Q: What does PBE+D3 give for CdIn2SnO6 (space group P-6m2)?
A: The density of states within about 0.2 eV of the Fermi level is 0.101 states/eV per atom.

Q: What does PET-OMAD-S (machine-learned potential) give for MgCd2Te3 (space group P3m1)?
A: The volume is 34 Å³/atom.